Computed values

Q: What does HISS+SOC give for BaTl2Se2O8 (R-3m)?
A: The calculated bandgap is 5.9 eV.

Task: estimate the HSE06 result for SnNi4S4 (I-42m).
Answer: calculated bandgap 0.0 eV

Task: estimate the PBEsol+DMFT result for Heusler Ni2CuSn ([110] axis strained uniaxially by +1%).
Answer: calculated bandgap 0.0 eV

Task: estimate the PBEsol result for Mo4IrRhCu2 (No. 123) (-3% (001) biaxial strain).
Answer: calculated bandgap 0.0 eV

Task: estimate the HSE06 result for Ge3Pb4C5 (No. 156).
Answer: calculated bandgap 0.0 eV

Task: estimate the HSE06 result for zinc monoxide (ZnO) (No. 156) ([11-20] axis strained uniaxially by -2.4%).
Answer: calculated bandgap 2.4 eV
Experiment gives unstrained ZnO (P63mc) a band gap of 3.34 eV.

Q: What does HSE06 give for Ta4TiNbFe2 (No. 123)?
A: The calculated bandgap is 0.0 eV.

Q: What does M08-SO give for Pb3CdSe4 (No. 38) (under 4 GPa)?
A: The calculated bandgap is 2.5 eV.